Computed values

We ran r2SCAN+rVV10 on Pt on the Ti site (Pt_Ti) in SnTi3 (Pm-3m) (1 of 24 replaced) (remark: doubtful: it includes the strain energy of another functional's geometry) and found that its energy of substitution is -0.7 eV.

We ran LDA on Cd on the Mg site (Cd_Mg) in Ag5MgCa4 (P4/mmm) (1 of 4 replaced) (remark: doubtful: it includes the strain energy of another functional's geometry) and found that its energy of substitution is 0.2 eV.

When As on the Sb site (As_Sb) (next to 3 K and 8 Rb) in ordered Rb2K0.5Na0.5Sb (P-6m2) (1 of 8 replaced) is calculated with PBEsol, the energy of substitution is 0.3 eV.

We ran r2SCAN+rVV10 on Au substituting for Sn (site 1 of 7) in CdSn7O8 (P4mm) (1 in 14) (remark: doubtful: the cells may differ in a second way, such as a distortion that only some of them made, so their differences needn't come from the stated change) and found that its energy of substitution is 1.4 eV.

We ran r2SCAN+rVV10 on Hf on the Nb site (Hf_Nb) in ordered Ta0.5Nb0.5Mo3 (P4/mmm) (1 of 4 replaced) and found that its energy of substitution is 0.2 eV.

We ran r2SCAN on Sn on the As site (Sn_As) (site 6 of 6) in ordered In0.5Ga0.5P0.25As0.75 (Pm) (1 of 12 replaced) and found that its energy of substitution is 1.6 eV.

We ran PBEsol on As on the N site (As_N) (site 8 of 8) in ordered Sc0.125In0.375Ga0.5N (Pm) (1 of 16 replaced) and found that its energy of substitution is 1.4 eV.

We ran vdW-DF on Al on the In site (Al_In) in FeInB2O6 (R-3) (1 of 4 replaced) (remark: not the ground state; doubtful: it includes the strain energy of another functional's geometry) and found that its energy of substitution is -3.2 eV.

We ran r2SCAN on Ag on the Pt site (Ag_Pt) in Cu2PtFe (I-4m2) (1 of 8 replaced) and found that its energy of substitution is 1.6 eV.

When Pt on the Ir site (Pt_Ir) (site 1 of 3) in Ir4MgSr2Sb3 (C222) (1 of 12 replaced) is calculated with PET-OMat-S (machine-learned potential), the energy of substitution is -0.3 eV.

When Te on the As site (Te_As) (site 5 of 6) in AlGa2B3As6 (P1) (1 of 24 replaced) is calculated with mBEEF (remark: doubtful: it includes the strain energy of another functional's geometry), the energy of substitution is 1.8 eV.

We ran r2SCAN on Cl on the O site (Cl_O) (3-fold site) in V3BaO8 (R-3) (1 of 24 replaced) and found that its energy of substitution is 1.8 eV.

We ran HSE06 on Sn on the In site (Sn_In) in In4ZnPd (P4/mmm) (1 of 16 replaced) (remark: doubtful: it includes the strain energy of another functional's geometry) and found that its energy of substitution is 0.1 eV.

When Ir on the Co site (Ir_Co) in Ga4CoRu2Sc (R-3m) (1 of 4 replaced) is calculated with PBEsol, the energy of substitution is -0.3 eV.

We ran HSE06 on Zr substituting for Th in Th2Al2C3 (Pnnm) (1 in 8) (remark: doubtful: it includes the strain energy of another functional's geometry) and found that its energy of substitution is 0.5 eV.

We ran AM05 on Sb on the Pb site (Sb_Pb) (site 2 of 3) in Pb6STe5 (P-3m1) (1 of 24 replaced) (remark: doubtful: it includes the strain energy of another functional's geometry) and found that its energy of substitution is 1.1 eV.

We ran TM on Au on the Zn site (Au_Zn) (site 2 of 3) in Al3Zn4La2Si (C222) (1 of 12 replaced) (remark: doubtful: it includes the strain energy of another functional's geometry) and found that its energy of substitution is -0.7 eV.

We ran AM05 on Bi on the Pb site (Bi_Pb) (site 3 of 4) in SnPb4Se2Te3 (Fmm2) (1 of 12 replaced) (remark: doubtful: it includes the strain energy of another functional's geometry) and found that its energy of substitution is 1.0 eV.

We ran vdW-DF-cx on Ni on the Ge site (Ni_Ge) in ZnCu2GeTe4 (I-42m) (1 of 4 replaced) (remark: doubtful: it includes the strain energy of another functional's geometry) and found that its energy of substitution is 0.9 eV.

When S on the O site (S_O) (site 1 of 2) in Rh4BaO8 (R-3m) (1 of 16 replaced) is calculated with r2SCAN, the energy of substitution is 0.9 eV.

When As substituting for Zn in ZnN6 (C2) (1 in 4) is calculated with r2SCAN, the energy of substitution is 3.3 eV.

When Hf on the Bi site (Hf_Bi) in RhBiF6 (R-3) (1 of 4 replaced) is calculated with PBEsol, the energy of substitution is -5.4 eV.

When P on the As site (P_As) in Sc4AsTe3 (Cmmm) (1 of 4 replaced) is calculated with SevenNet-0 (machine-learned potential), the energy of substitution is -0.5 eV.

We ran r2SCAN on W on the Sc site (W_Sc) in ZrScTe (P4/nmm) (1 of 8 replaced) and found that its energy of substitution is 3.9 eV.